First-principles data

When Au substituting for Si at the Σ7 (321)[-111] symmetric tilt grain boundary in diamond-cubic Si (q = 0, areal solute density of 1 per 1.66 nm²) is calculated with HSE (remark: not checked against measurements), the segregation energy at the most stable site, relative to a substitutional site in bulk Si (negative = favorable segregation) is -1.12 eV.

We ran rev-vdW-DF2 on inward diffusion of P at the Si-terminated C54-TiSi2(111) surface (axes a < b < c, 1.5 P atoms/nm², from its most stable site on the surface to that up to 2.15 Å deep) (remark: not checked against measurements; the clean surface is partly reconstructed; the saddle leads to a state with a displaced host atom) and found that its attempt frequency at 300 °C is 2.4e+12 s⁻¹.

We ran r2SCAN with HSE06 band edges on the Mg interstitial in C-type Sc₂O₃ (remark: a lower state may be missing; the carriers may be the host's own; such peaks were too low in GaN) and found that its emission maximum assuming radiative hole capture by a center of charge +1 is 3.61 eV.

We ran detailed balance with unit sticking on r2SCAN+rVV10//rev-vdW-DF2 on CH₃Br on N/Ti-terminated TiN(100) (remark: the same calculation in rev-vdW-DF2 missed its lab check on binding energies) and found that its base-10 logarithm of the desorption rate constant in s⁻¹ at 200 °C is 9.4, its base-10 logarithm of the desorption rate constant in s⁻¹ at 300 °C is 10.3 and its base-10 logarithm of the desorption rate constant in s⁻¹ at 400 °C is 10.9.

When a single Cu atom adsorbed on Ir(111) at a biaxial strain of −3% is calculated with transition-state theory on PBEsol with r2SCAN+rVV10's prefactor (remark: not checked against measurements), the per-path rate constant for hopping in the lowest-barrier direction at 25 °C is 6.6e+09 s⁻¹, the per-path rate constant for hopping in the lowest-barrier direction at 100 °C is 2.1e+10 s⁻¹ and the per-path rate constant for hopping in the lowest-barrier direction at 250 °C is 7.9e+10 s⁻¹.

We ran RPBE on r2SCAN+rVV10 geometries on one Ni atom on a free-standing octahedral (1T) PtS₂ monolayer missing one S atom from its upper face (remark: the same calculation in r2SCAN+rVV10 missed its lab check) and found that its binding energy at the most stable site, relative to the free atom (positive = bound) is 3.69 eV, its saddle-point energy for permeation relative to the free atom is -1.31 eV, its ΔE_min (ref. adatom on pristine sheet) is -1.24 eV and its energy at the top of the pass-through path measured from the adatom state on the pristine monolayer is 1.14 eV.

We ran CCSD(T)//PBE0-D3(BJ) on the gas-phase reaction Ni(Me-amd)2 → Ni(CH3NCNCH3)(Me-amd) + CH3 (Me-amd: N,N'-dimethylacetamidinate) (remark: not checked against measurements) and found that its molar enthalpy of reaction at 298 K is 344.0 kJ mol⁻¹.

When C15 Laves phase BaPd₂ [Fd3̄m, #227] (DFT-r2SCAN optimised crystal structure) is calculated with r²SCAN, the ρ₀λ figure of merit in the constant-mean-free-path approximation is 57.3 ×10⁻¹⁶ Ω m².